Simulation summary

BaSrUCoO6 (space group F-43m) by r2SCAN meta-GGA (remark: doubtful: the cell and its end members may not have kept one structure) => formation energy referenced to the Fm-3m phases of Ba2UCoO6 and Sr2UCoO6 4.606 meV/atom